Calculated properties

DFT (r2SCAN) run on a-Al2O3/Y3Ga interface (remark: a learned potential made the glass; this method failed a lab check: effective work function on HfO₂) finished: effective gate work function φm,eff = 3.308 eV
r²SCAN+rVV10 with HSE06 band edges run on film of Cu3Al(001) on SrCuAs(0001) (remark: this method failed a lab check: a barrier's change between two metals on one substrate) finished: Ec − EF at the interface = 0.77 eV, EF − Ev at the interface = -0.25 eV
r²SCAN+rVV10 run on Te2O5(001) with a W2C(010) overlayer finished: shortest distance across the interface = 1.96 Å, interface dipole potential step ΔV = -1.57 eV
DFT (r2SCAN) run on ScGe/diamond(001) metal-semiconductor junction finished: interface energy E_int = 3.48 J/m²
DFT (r2SCAN) run on IrSn/BAs(110) metal-semiconductor junction finished: interface energy E_int = 1.15 J/m²
r²SCAN+rVV10 run on Pm-3m YbHg(110) on F-43m InSb(110) finished: shortest distance across the interface = 2.90 Å, interface dipole potential step ΔV = -1.07 eV
r²SCAN+rVV10 run on Pd3P2S8(0001) with an InGa3N4(010) [wurtzite (11-20)] overlayer finished: work of separation W_sep = 0.20 J/m², shortest distance across the interface = 2.63 Å, interface dipole potential step ΔV = 0.58 eV
r²SCAN+rVV10 with HSE06 band edges run on film of NiS(02-21) on InSb(110) (remark: this method failed a lab check: a barrier's change between two metals on one substrate) finished: Ec − EF at the interface = -0.12 eV, EF − Ev at the interface = 0.21 eV